DFT results

compound & symmetry & method & remark & result \\
\hline
C$_{22}$H$_{24}$Er$_2$O$_{16}$ & P$\bar{1}$ & hybrid DFT (HSE06) & 4f levels left out & computed least direct gap 4.59 eV \\
K2Au2USe4 & C2/m & hybrid DFT (HSE06) & - & computed least direct gap 1.21 eV \\
LaHS & P6$_3$/mmc & hybrid DFT (HSE06) & - & computed least direct gap 3.15 eV; computed band gap with spin-orbit coupling 3.15 eV \\
thallium strontium oxide Tl$_2$SrO$_4$ & Pnma & hybrid DFT (HSE06) & - & computed least direct gap 1.19 eV; computed band gap with spin-orbit coupling 1.17 eV; computed least direct gap with spin-orbit coupling 1.17 eV \\
cobalt aluminum iridium oxide CoAlIrO$_6$ & P$\bar{3}$1c & hybrid DFT (HSE06) & - & computed least direct gap 1.17 eV \\
radium manganese arsenide RaMn$_2$As$_2$ & I4/mmm & hybrid DFT (HSE06) & - & computed least direct gap 1.37 eV; computed band gap with spin-orbit coupling 1.06 eV \\
lanthanum magnesium hydride LaMg$_2$H$_7$ & P4$_1$2$_1$2 & DFT (r2SCAN) & - & computed least direct gap 3.28 eV \\
silver bismuth oxide AgBi$_3$O$_6$ & P2/m & DFT (r2SCAN) & - & computed least direct gap 0.88 eV; computed band gap with spin-orbit coupling 0.79 eV \\
Rb2SnI3Br & Immm & r2SCAN+rVV10 & - & computed least direct gap 0.95 eV; computed band gap with spin-orbit coupling 0.80 eV \\
magnesium manganese selenide Mg$_3$MnSe$_4$ & P$\bar{4}$3m & hybrid DFT (HSE06) & - & computed least direct gap 3.33 eV \\
BaSrSiO4 & P212121 & hybrid DFT (HSE06) & - & computed least direct gap 6.63 eV; computed band gap with spin-orbit coupling 6.63 eV \\
Tl₃UF₇ & Cm & hybrid DFT (HSE06) & - & computed least direct gap 3.31 eV \\